Calculated properties

| crystal | case | method | remark | result |
|---|---|---|---|---|
| Si4O5N2/Si(001) interface | Si atom (bonded to 2 O at 1.62 to 1.64 Å, 1 F at 1.67 Å and 1 N at 1.73 Å; bonded to the added F; 1.8 Å into the amorphous Si4O5N2 from the interface) at an O vacancy with added F (charge +1; 0.3 Å into the amorphous Si4O5N2 from the interface) in a stack | r²SCAN ΔSCF on HSE06 geometries | atoms' shifts narrowly missed their lab check; one small model of the interface; a final state kept from drawing electrons into an empty level; the frozen core made Si's shifts 12% too large in test molecules | ΔEB(Si 2p) relative to the same atom in the defect-free system 1.31 eV |
| SiO2/Si(110) interface | Si atom (bonded to 1 O at 1.62 Å and 3 Si at 2.33 to 2.34 Å; bonded to the added O; 9.0 Å into the Si from the interface) at interstitial O (charge 0; 7.9 Å into the Si from the interface) in a stack | PBEsol ΔSCF on HSE06 geometries | atoms' shifts narrowly missed their lab check; one small model of the interface; the frozen core made Si's shifts 12% too large in test molecules | Si 2p core-level shift relative to the mean binding energy inside defect-free Si 0.53 eV; ΔE_init(Si 2p) relative to the mean binding energy inside the defect-free Si 0.24 eV; Si 2p final-state shift, referenced to the mean peak position in the interior of the pristine Si 0.29 eV |
| 4H-SiC | Al_Si-V_C pair, 4H polytype, charge -1, on the C site with 4 Si at 1.88 to 1.90 Å and the Si site with 4 C at 1.88 to 1.89 Å, atom: Si with 3 C at 1.88 to 1.94 Å, 1.9 Å from the defect | PBEsol ΔSCF on r²SCAN geometries | such values missed their lab check; the ground state's spin is unsure; the frozen core may make Si's shifts 10 to 20% too large | Si 2p BE shift referenced to the same crystallographic site in the pristine host -1.33 eV; Si 2p XPS chemical shift vs. the mean of all silicon sites in the defect-free crystal -1.31 eV |
| HfO2/SiO2 on strained Si0.5Ge0.5(001) with the in-plane lattice constant of Si | Si atom (bonded to 3 O at 1.62 to 1.67 Å and 1 Si at 2.50 Å; 1.4 Å from the defect's centre; 2.4 Å into the amorphous SiO2 from the Si0.5Ge0.5/SiO2 interface at the channel's upper face) at an O vacancy (charge 0; 2.3 Å into the amorphous SiO2 from the Si0.5Ge0.5/SiO2 interface at the channel's upper face) in a stack | r²SCAN ΔSCF on HSE06 geometries | atoms' shifts narrowly missed their lab check; one small model of the interface; the alloy is an ordered stand-in; the frozen core made Si's shifts 12% too large in test molecules; includes this model's interface dipole | Si 2p core-level shift relative to the mean binding energy inside defect-free Si0.5Ge0.5 3.14 eV |
| SiO2 on (1-100) 4H-SiC | Si atom (bonded to 4 C at 1.84 to 1.93 Å; 2.1 Å from the defect's centre; 1.1 Å into the 4H-SiC from the interface) at interstitial H (charge -1; 1.7 Å into the 4H-SiC from the interface) in a stack | r²SCAN ΔSCF on HSE06 geometries | atoms' shifts narrowly missed their lab check; one small model of the interface; the frozen core made Si's shifts 12% too large in test molecules | Si 2p core-level shift relative to the mean binding energy inside defect-free 4H-SiC -0.49 eV |